DFT results

Within transition-state theory on PBEsol with r2SCAN+rVV10's prefactor, a single Co adatom at a close-packed step of Cu(100) (remark: the same calculation in r2SCAN+rVV10 missed its lab check on barriers) is found to have a rate per path of hopping on the terrace (25 °C) of 0.48 s⁻¹, a rate per path of hopping on the terrace (100 °C) of 190 s⁻¹, a rate per path of hopping on the terrace (250 °C) of 170000 s⁻¹ and a rate per path of hopping on the terrace (400 °C) of 7.2e+06 s⁻¹.

Within transition-state theory on RPBE with PBEsol's prefactor, a single Rh adatom at an Co-substituted B-type step of Rh(111), with every second edge atom replaced by Co (remark: the same calculation in r2SCAN+rVV10 missed its lab check on barriers; the added element's arrangement is assumed; only a scale, as the barrier is under 3 kT) is found to have a rate per path of hopping on the terrace (400 °C) of 1.1e+11 s⁻¹.

Ru/Ru(0001), single adatom at a B-type step was studied in transition-state theory on r2SCAN+rVV10 with PBEsol's prefactor (remark: this method missed its lab check on barriers; the program warned about an electronic state; functionals disagree on its spin; the slab's magnetism may be an artefact), where its rate per path of hopping on the terrace (25 °C) equals 12000 s⁻¹, its rate per path of hopping on the terrace (100 °C) equals 590000 s⁻¹, its rate per path of hopping on the terrace (250 °C) equals 5.2e+07 s⁻¹ and its rate per path of hopping on the terrace (400 °C) equals 6.2e+08 s⁻¹.